Computed values

compound	system	method	remark	reaction energy of the ligand's uptake [eV]
β-ZrF4(-111)	reaction ZrH2* + F* + SiH4(g) → ZrH3* + SiH3F(g) at a top Zr atom (originally bonded to 6 F), 1.80 nm² cell	RPBE//r²SCAN+rVV10	not checked against measurements	0.76
fluorinated monoclinic ZrO2(-111), with 18.0 F per nm²	reaction Zr(CF3COO)* + F* + CF3COOH(g) → Zr(CF3COO)2* + HF(g) at a top Zr atom (originally bonded to 6 F; already out on the surface, 6.4 Å from its lattice site), in a rebuilt form of the surface, 1.33 nm² cell	r²SCAN+rVV10	not checked against measurements; a state may be metastable; the surface has many rebuilt forms, and lower ones may exist; the surface is metastable, as it has a lower form	-0.40
chlorinated m-HfO2(-111), Cl areal density 9.2 × 10¹⁴ cm⁻²	reaction Hf(CF3COO)2* + Cl* + CF3COOH(g) → Hf(CF3COO)3* + HCl(g) at a top Hf atom (originally bonded to 4 O and 3 Cl), 1.31 nm² cell	HSE06-D3(BJ)//r²SCAN+rVV10	not checked against measurements; includes the strain of a crowded layer; may include a rearrangement of the surface	-0.23
adsorbate-free α-Al2O3(0001)	reaction AlCl3(CH3CN)* + CH3CN(g) → AlCl3(CH3CN)2* at a top Al atom (originally bonded to 3 O), 1.37 nm² cell	RPBE//r²SCAN+rVV10	not checked against measurements; a state may be metastable; crowded by its periodic images	-0.06
PbF2 (β polymorph), (111) surface	reaction Pb* + F* + C2H6(g) → Pb(C2H5)* + HF(g) at a top Pb atom (originally bonded to 7 F), 1.35 nm² cell	HSE06-D3(BJ)//r²SCAN+rVV10	not checked against measurements; may include a rearrangement of the surface	2.58
SnF4(001)	reaction Sn* + F* + NH3(g) → Sn(NH2)* + HF(g) at a top Sn atom (originally bonded to 6 F), 1.65 nm² cell	r²SCAN+rVV10	not checked against measurements	0.08
LaCl3(10-10)	reaction La(dmae)* + Cl* + Hdmae(g) → La(dmae)2* + HCl(g) (dmae = 2-dimethylaminoethoxide) at a top La atom (originally bonded to 8 Cl), 1.96 nm² cell	r²SCAN+rVV10	not checked against measurements	0.02
FeCl2(10-14)	reaction Fe* + CH3CN(g) → Fe(CH3CN)* at a top Fe atom (originally bonded to 5 Cl), 1.50 nm² cell	RPBE//r²SCAN+rVV10	not checked against measurements; its electronic state is in doubt	-0.30